Simulation summary

* LaScPd2Sn2 [P-3m1, no. 164]: r2SCAN meta-GGA worst-axis ρ0λ 22.0 ×10⁻¹⁶ Ω m²
* Ca2ScPuO6 [P21/c, no. 14]: r2SCAN+U ΔEf -3.4 eV per atom
* CaLaMg2Au4 [R-3m, no. 166]: r2SCAN meta-GGA real part of the dielectric function at 633 nm -8.3, imaginary part of the dielectric constant at a wavelength of 633 nm 11
* Ca3YIn2 [Pmc21, no. 26]: r2SCAN meta-GGA mean Ca Bader volume 17.1 Å^3, mean Y Bader volume 23.1 Å^3, mean In Bader volume 55.5 Å^3
* TlV2Br6 [C2/m, no. 12]: r2SCAN+U+rVV10 local magnetic moment on V 2.27 μ_B
* monazite terbium phosphate: r2SCAN meta-GGA (remark: 4f levels left out) calculated VBM–CBM gap 6.6 eV
* La2Mg6Ga3 [P-62m, no. 189]: r2SCAN meta-GGA worst-axis ρ0λ 30.8 ×10⁻¹⁶ Ω m²
* CuBr-IV [P4/nmm]: r2SCAN+rVV10 elastic stiffness C11 57.5 GPa, elastic stiffness C12 14.8 GPa, elastic stiffness C13 17.5 GPa, elastic stiffness C33 25.0 GPa, elastic stiffness C44 12.5 GPa, elastic stiffness C66 5.6 GPa
* CsHgAl2Cl8 [R-3, no. 148]: r2SCAN+rVV10 shifted to the HSE06 gap zero-frequency electronic refractive index 1.74, electronic contribution to the dielectric constant 3.01, index of refraction at 589 nm 1.77, double refraction at long wavelengths 0.005, birefringence at a wavelength of 589 nm 0.006, direct optical absorption onset E_onset at 1 μm⁻¹ 3.70 eV
* YPt2O4 [I41/a, no. 88]: r2SCAN meta-GGA ε″ (interband, 0.5 eV) 6.9, ε″ (interband, 0.75 eV) 3.0, ε″ (interband, 1 eV) 1.7, ε″ (interband, 1.25 eV) 1.9, ε″ (interband, 1.5 eV) 2.0, ε″ (interband, 2 eV) 1.6
* RbBiP4O12 [C2/c, no. 15]: r2SCAN meta-GGA first-neighbor distance r(P–O) 1.48 Å, first-neighbor distance r(Bi–O) 2.43 Å, first-neighbor distance r(Rb–O) 2.83 Å
* Ba2CaBiO5 [Cmc21, no. 36]: r2SCAN meta-GGA ΔEf -2.3 eV per atom